First-principles data

Crystal	Space group	Theory	Quadrupole coupling size (Ti) [MHz]	Highest NQR line (Ti) [MHz]	Field gradient Vzz (S) [×10²¹ V/m²]	Field gradient's asymmetry (S)	Quadrupole coupling size (S) [MHz]	Highest NQR line (S) [MHz]
Sc2Ti2O5S2	I4/mmm	r2SCAN	19.5	4.18	-0.48	0.00	0.806	0.403